Calculated properties

Sc2VRh5B2 in P4/mbm by r²SCAN+rVV10 → electronic density of states near the Fermi level (within about 0.4 eV) 0.389 states/eV per atom, electron spin polarization in an energy window around E_F 39.36 %, maximum local spin moment 1.304 μB
ScZr4Zn5 in #123, neutral Zn(Zr) (site 2 of 2), 40 atoms/cell by r2SCAN meta-GGA → electronic density of states near the Fermi level (within about 0.4 eV) 0.649 states/eV per atom